Simulation summary

Q: What does hybrid DFT (HSE06) give for In substituting for Mg in Mg2LaPt in Cmcm (1 in 12)?
A: The ΔE_sub is -0.5 eV.

Task: estimate the DFT (r2SCAN) result for a (001) surface slab of LaAuIn (thickness t ≈ 12 Å (ordered-cell indices), Ca substitution at the outermost La sites).
Answer: calculated Eg 0.0 eV